First-principles data

r²SCAN+rVV10 with HSE06 band edges gives a selenium-on-bismuth antisite defect (SeBi) in Ca$_2$Bi$_2$Se$_5$ in P$\bar{3}$m1, trigonal (in the growth that favours it most) (remark: further charges may be stable) an E$_f$(q = +1, E$_F$ = E$_{VBM}$) of 0.59 eV, an E$_f$(q = 0, E$_F$ = E$_{VBM}$) of 1.19 eV and an E$_f$(q = -1, E$_F$ = E$_{VBM}$) of 1.74 eV.

r²SCAN with HSE06 band edges predicts that an oxygen interstitial (O$_{i}$) in CdPtGeO$_5$ in C2/c, monoclinic (in equilibrium with the phases into which the crystal would decompose) (remark: further charges may be stable) has an E$_f$(q = 0, E$_F$ = E$_{VBM}$) of 2.54 eV and an E$_f$(q = -2, E$_F$ = E$_{VBM}$) of 3.24 eV.

r²SCAN with HSE06 band edges gives a vacancy on the germanium sublattice (VGe) in TiGeO$_4$ in Cmmm, orthorhombic (in the growth that favours it most) an E$_f$(q = +2, E$_F$ = E$_{VBM}$) of 6.08 eV, an E$_f$(q = +1, E$_F$ = E$_{VBM}$) of 5.93 eV, an E$_f$(q = -1, E$_F$ = E$_{VBM}$) of 8.38 eV and an E$_f$(q = -4, E$_F$ = E$_{VBM}$) of 10.76 eV.

DFT (r2SCAN) predicts that the (101) face of CaWO$_4$ in I4$_1$/a, tetragonal (terminated by O over O, W and O, from the bulk band edges) has an E$_{vac}$ − E$_{CBM}$ of 5.01 eV.

r²SCAN+rVV10 with HSE06 band edges predicts that a selenium-on-tellurium antisite defect (SeTe) in Cu$_2$CdGeTeSe$_3$ in Cm, monoclinic (in the growth that favours it most) has an E$_f$(q = 0, E$_F$ = E$_{VBM}$) of -0.08 eV.

r²SCAN with HSE06 band edges predicts that a vacancy on the magnesium sublattice (VMg) in Mg$_3$TeO$_6$ in R3, rhombohedral (site 3a at 0 0 0.49, in the growth that favours it most) has an E$_f$(q = +2, E$_F$ = E$_{VBM}$) of 2.51 eV, an E$_f$(q = -1, E$_F$ = E$_{VBM}$) of 5.57 eV and an E$_f$(q = -2, E$_F$ = E$_{VBM}$) of 8.07 eV.

DFT (r2SCAN) gives a disordered solid solution of CuGa$_{0.1}$Sc$_{0.9}$O$_2$ in R$\bar{3}$m, rhombohedral a V/N of 12.5 Å^3/atom.

hybrid DFT (HSE06) gives a disordered solid solution of In$_{0.9}$Y$_{0.1}$TaO$_4$ in P2/c, monoclinic a computed VBM–CBM gap of 5.33 eV.

DFT (r2SCAN) gives Ga migration by the interstitial mechanism in ZrO2 (monoclinic, charge +1) (remark: this method missed its lab check) an energy barrier to migration along [1 0 1] of 2.65 eV.

r²SCAN with HSE06 band edges gives a nickel-on-tantalum antisite defect (NiTa) in Ta$_2$Ni$_3$S$_8$ in Pbam, orthorhombic (in the growth that favours it most) an E$_f$(q = +1, E$_F$ = E$_{VBM}$) of 1.36 eV, an E$_f$(q = 0, E$_F$ = E$_{VBM}$) of 1.65 eV, an E$_f$(q = -1, E$_F$ = E$_{VBM}$) of 2.58 eV and an E$_f$(q = -2, E$_F$ = E$_{VBM}$) of 4.11 eV.

r²SCAN+rVV10 predicts that GaRhO$_3$ in Cmc2$_1$, orthorhombic has an electron affinity E$_{EA}$ of the free-standing monolayer of 4.05 eV, a layer height h from lowest to highest nucleus of 5.24 Å, a repeat distance per layer in the bulk of 6.84 Å and a nearest atom-pair distance across the interlayer gap of 2.73 Å.

r²SCAN+rVV10 predicts that NiCoTe$_2$ in Ibam, orthorhombic has a V/N of 21.5 Å^3/atom.

hybrid DFT (HSE06) gives the (001) face of Ruddlesden-Popper Sr$_2$TiO$_4$ in I4/mmm, tetragonal (terminated by O over Sr, from the bulk band edges) an E$_{vac}$ − E$_{CBM}$ of 1.21 eV.

DFT (r2SCAN) gives the silicon–germanium complex (SiGa–GeGa) in β-Ga$_2$O$_3$ in C2/m, monoclinic a pairing energy for Ge$_{Ga}^{1+}$ + Si$_{Ga}^{1+}$ → (Ge$_{Ga}$–Si$_{Ga}$)$^{2+}$ (energy cost of separating the pair) of -0.35 eV.

r²SCAN with HSE06 band edges gives a lithium-for-magnesium substitution (LiMg) in high-pressure clinoenstatite (MgSiO$_3$) in C2/c, monoclinic (site 4e at 0 0.73 0.25) (remark: further charges may be stable) a PL FWHM (300 K, electron capture, initial charge 0) of 0.84 eV.

DD-RSH-CAM gives a nitrogen-for-oxygen substitution (NO) in C$_{14}$H$_6$K$_2$O$_{18}$Tb$_2$ in P$\bar{1}$, triclinic (site 2i at 0.48 0.93 0.21) (remark: 4f levels left out) an E(1+/0) - E$_{VBM}$ of 4.27 eV and an E$_{CBM}$ - E(1+/0) of 2.34 eV.

RPA+ on HSE06's orbitals gives the chlorine–vacancy pair moving on the sulfur sublattice in zinc-blende ZnS (q = +3) (remark: The guest and the vacancy have formal charges of one sign, so they may repel, and be kept together only by the definition; this method missed its lab check) an E$_{mig}$ for diffusion in three dimensions of 1.49 eV.

hybrid DFT (HSE06) gives a boron-for-germanium substitution (BGe) in ordered Ge$_{0.4375}$Si$_{0.5625}$ in Pm, monoclinic (site 1b at 0.38 0.5 1.0) an E(0/1−) - E$_{VBM}$ of 0.02 eV and an E$_{CBM}$ - E(0/1−) of 0.97 eV.

r²SCAN+rVV10 gives the (110) face of NaCl-type AmSb (terminated by AmSb over AmSb) a WF of 3.78 eV.

r²SCAN with HSE06 band edges predicts that a Mg-on-Na substitution in F6Na2RbTm in R3, No. 146 (lattice site 3a (0 0 0.22), growth environment most favourable for its incorporation) (remark: further charges may be stable) has an E$_f$(q = +1, E$_F$ = E$_{VBM}$) of -6.70 eV, an E$_f$(q = 0, E$_F$ = E$_{VBM}$) of 0.74 eV and an E$_f$(q = -1, E$_F$ = E$_{VBM}$) of 9.28 eV.

r²SCAN+rVV10 predicts that PaHSeCl in R3m, rhombohedral has a net magnetic moment of the monolayer of 1 μB per formula unit, a layer height h from lowest to highest nucleus of 3.58 Å, a layer strain upon isolation from the bulk of 0.0 %, a repeat distance per layer in the bulk of 6.55 Å and a nearest atom-pair distance across the interlayer gap of 3.74 Å.

DFT (r2SCAN) gives TaFeAs in Pnma, orthorhombic a V/N of 13.9 Å^3/atom.

DFT (r2SCAN) gives the (20-1) surface of GaVO4 in C2/m (ending in O over V and O) a computed surface bandgap E$_g$ of 2.34 eV.

DFT (r2SCAN) gives the (010) face of Cr$_2$C in Pnnm, orthorhombic (terminated by Cr over C) an out-of-plane displacement of outer chromium atoms (positive away from the slab centre) of -0.11 Å.

DFT (r2SCAN) predicts that the (01$\bar{1}$2) face of Ti$_5$Ga$_2$C$_3$ in R$\bar{3}$m, rhombohedral (terminated by Ga over Ti, Ti, C and TiC) has a WF of 3.89 eV.

r²SCAN with HSE06 band edges predicts that Ti on Ta's site in Ba3MgTa2O9 in P-3m1 has a ZPL of the conduction-band-to-defect transition (initial charge state 0) of 3.89 eV, an E$_{rel}$ (e⁻ capture at q = 0) of 1.23 eV, a mean phonon energy ħω for electron capture at q = 0 of 54 meV, a lower bound on the Huang–Rhys factor S for electron capture in charge state 0 of 22.8, a classical nonradiative multiphonon (NMP) barrier for electron capture in charge state 0 of 1.43 eV and an E$_{em}$ (radiative e⁻ capture, initial charge 0) of 2.66 eV.

r²SCAN with HSE06 band edges predicts that an interstitial hydrogen atom (H$_{i}$) in dolomite-type BaTi(BO$_3$)$_2$ in R$\bar{3}$, rhombohedral (remark: The perfect crystal gains by a distortion that a defect or a carrier set off in another calculation, so it is probably unstable at 0 K, and these numbers are for the undistorted form) has a 0–0 transition energy for hole capture starting from charge state 0 of 3.24 eV, a lattice reorganization energy λ (h⁺ capture, initial q = 0) of 1.02 eV, a mean phonon energy ħω for hole capture at q = 0 of 100 meV, a ΔE$_b$ (classical, nonradiative hole capture, q = 0) of 1.21 eV, a photoluminescence peak energy for radiative recombination of a valence-band hole with the defect in charge state 0 of 2.22 eV and a free-to-bound emission linewidth at 300 K (hole capture in charge state 0) of 0.77 eV.

DFT (r2SCAN) gives the (100) face of GdCoC in P4$_2$/mmc, tetragonal (terminated by Gd$_2$C over Co$_2$C) a WF of 3.39 eV.

hybrid DFT (HSE06) gives an interstitial hydrogen atom (H$_{i}$) in Cu$_2$HgGeSe$_2$S$_2$ in C2, monoclinic an E(1+/0) - E$_{VBM}$ of 0.76 eV and an E$_{CBM}$ - E(1+/0) of 0.00 eV.

hybrid DFT (HSE06) predicts that the (001) face of 6-MnP$_4$ (terminated by P over P and Mn, from the bulk band edges) has an E$_{vac}$ − E$_{CBM}$ of 4.64 eV.

hybrid DFT (HSE06) predicts that the yttrium–hafnium complex (YGe–HfGe) in alpha-quartz GeO$_2$ (remark: Hf_Ge–Y_Ge(-1) is lower with its parts further apart; Y_Ge can rearrange into a lower defect) has a pairing energy for Hf$_{Ge}^{0}$ + Y$_{Ge}^{1-}$ → (Hf$_{Ge}$–Y$_{Ge}$)$^{1-}$ (energy cost of separating the pair) of -0.23 eV.

DFT (r2SCAN) gives the (100) face of Mn$_3$Co$_3$Ga$_2$ in Pmmm, orthorhombic (terminated by Mn$_2$Co$_2$ over MnCoGa$_2$) a WF of 4.29 eV.